DFT results

At the HSE06 hybrid DFT level, the adjacent Nb_W–P_S complex in free-standing monolayer 2H-WS$_2$ (remark: such sites, shapes and spins missed their lab check) shows a Bader charge of the Nb atom (charge 0) of 1.66 e, a distance from the P atom to its nearest neighbour, W (charge 0) of 2.36 Å, a Bader charge of the P atom (charge 0) of -0.57 e, a net spin moment (charge -1) of 1 μB, a distance from the Nb atom to its nearest neighbour, S (charge -1) of 2.44 Å and a Bader charge of the Nb atom (charge -1) of 1.63 e.

According to r2SCAN meta-GGA, a niobium substitutional on beryllium in wurtzite BeO (remark: this charge state isn't settled; may be far off, from a poor partition) has a Bader charge of the Nb atom (defect charge 0) of 1.47 e.